Calculated properties

When NbPt (P2/m) is calculated with PET-OMat-S (machine-learned potential), the mean atomic volume is 16.5 Å3/atom.